Crystal & System & Theory & Effective coordination number around Al & Mean Al bond length [angstrom] & Effective coordination number around Hf & Mean Hf bond length [angstrom] & Effective coordination number around Zr & Mean Zr bond length [angstrom] \\
\hline
Al:Hf$_{0.5}$Zr$_{0.5}$O$_{2}$ in the antipolar Pbca phase, 12.5 cation% Al, with compensating V_O on 3.12% of O sites & in-plane lattice fixed to the polar phase's (001) plane at 0% biaxial strain, most stable orientation of this phase, one Hf$_{14}$Zr$_{14}$Al$_{4}$O$_{62}$ special quasirandom structure & r²SCAN+rVV10 & 5.2 & 1.935 & 6.5 & 2.119 & 6.7 & 2.145 \\